Simulation summary

Compound	Symmetry	Case	Functional	Remark	Critical true stress σ_c (phonon instability occurs first) [GPa]	Critical engineering tensile strain ε_c for the first lattice instability [%]
ZrSi2	Cmcm	C49 structure, axes c < a < b, in tension along [100], other stresses relaxed	r²SCAN	not checked against measurements; approximate; only a few wavevectors were tested	15.8	9.5